First-principles data

| Compound | Symmetry | Case | Theory | Remark | Result | experiment |
|---|---|---|---|---|---|---|
| SnCd9Se8 | Cm, No. 8 | intermediate pair | r²SCAN+D3(BJ)-ATM | doubtful: it includes the strain energy of another functional's geometry | energy change ΔE on forming the pair from isolated defects -0.470 eV | - |
| Bi2FeBa3O9 | P-3m1, No. 164 | neutral vacant oxygen site (VO) (next to 1 Fe), 30-atom supercell, referenced to the pure elements | DFT-HSE06 | doubtful: it includes the strain energy of another functional's geometry | defect formation enthalpy ΔHf 1.4 eV | - |
| PbGe2Br6 | - | isolated sheet | HISS | - | electron affinity (EA) 4.0 eV | - |
| H6AlO4I | C2/c, No. 15 | tellurium-on-iodine substitution (TeI), on 1 of 4 sublattice sites | SOGGA | doubtful: it includes the strain energy of another functional's geometry | substitution energy E_sub 2.7 eV | - |
| PuI3 | Cmcm, No. 63 | - | BEEF-vdW | - | largest on-site spin moment 5.189 μB | - |
| Hf2TiVO8 | Pmmm | - | DFT-PBEsol | - | a 3.086 Å; lattice constant b 6.584 Å; lattice constant c 6.639 Å | - |
| CuNi6Fe5 | Cmmm, No. 65 | (010) slab, 5.3 Å slab | PBEsol+DMFT | - | maximum dynamically screened moment of a d shell in the paramagnetic state 2.744 μB; largest equal-time local magnetic moment of any d shell 2.869 μB | - |
| Pt2SrBaTe2 | Imm2, No. 44 | - | DFT-r2SCAN | - | isotropic shear modulus μ (Hill approximation) 26.29 GPa; isotropic Young's modulus in the Voigt–Reuss–Hill (VRH) scheme 69.41 GPa; mixing enthalpy with respect to P63/mmc BaPtTe and P63/mmc SrPtTe 9.385 meV/atom; Poisson's ratio νH in the Hill approximation 0.320; polycrystalline longitudinal sound velocity 3.395 km/s; polycrystalline shear wave velocity 1.746 km/s | - |
| Au3Te6BrCl2 | P1 | - | PBEsol+D3(BJ) | doubtful: it includes the strain energy of another functional's geometry | enthalpy of formation -0.2 eV/atom | - |
| Sn4Ge10SiC | P1, No. 1 | - | DFT-PBEsol | - | enthalpy of formation 0.2 eV/atom | - |
| MgCd4S5 | I-4m2 | (100) surface, 8.2 Å film | DFT-PBEsol | - | specific surface energy 0.5 J m-2 | - |
| Ti5ZrHf2N8 | R3m, No. 160 | - | WC | - | density of states within about 0.4 eV of the Fermi energy 0.385 states/eV per atom | - |
| akimotoite (MgSiO3) | - | - | DFT (LDA) | - | calculated largest energy gap near the Fermi level 6.183 eV; calculated highest occupied to lowest unoccupied eigenvalue gap 6.183 eV | MgSiO3 (enstatite, Pbca): band gap 8.8 eV (300 K, normal-incidence specular reflectance) |
| Mo2TaSi6 | C2/m, No. 12 | - | DFT-PBEsol | - | density of states within about 0.2 eV of the Fermi energy 0.297 states/eV per atom | - |
| In5P3As2 | C2/m | Se substituting for P (site 2 of 2), 1 in 9 | PET-OMAD-S (machine-learned potential) | - | substitution energy E_sub -1.1 eV | - |
| Sr2PdNi3As4 | P-4m2 | Sb substituting for As (site 3 of 3), 25% Sb | DFT-HSE06 | - | density of states within about 0.4 eV of the Fermi energy 0.433 states/eV per atom | - |
| Sc3SiN | - | (100) film, about 9 Å thick (on the ordered crystal's own axes) | HSE03+SOC | - | calculated energy band gap 0.0 eV | - |
| MoIr2Al | P4/mmm | - | DFT-r2SCAN | - | density of states within about 0.4 eV of the Fermi energy 0.346 states/eV per atom | - |
| ZrRhAl2 | P4/mmm | Sn substituting for Al, 1 in 16 | DFT-HSE06 | - | substitution energy E_sub 0.8 eV | - |
| Ge3SiC4 | Pm | Ga substituting for Si, 1 in 4 | SG4 | - | density of states within about 0.4 eV of the Fermi energy 0.247 states/eV per atom | - |
| YBr3 | - | neutral vacant yttrium site (VY) in a sheet, 32 atoms per supercell | DFT-PBEsol | - | electron affinity (EA) 6.1 eV | - |
| Ni3Cu | I4/mmm | - | DFT-r2SCAN | - | a 3.497 Å; lattice constant c 13.99 Å | - |
| Mo10Si5P | C2, No. 5 | - | DFT-r2SCAN | - | a 10.79 Å; lattice constant b 9.618 Å; lattice constant c 4.885 Å | - |
| Mg2PtPd3 | Cmmm | (010) surface, 18.2 Å film | DFT-PBEsol | - | density of states within about 0.2 eV of the Fermi energy 0.547 states/eV per atom | - |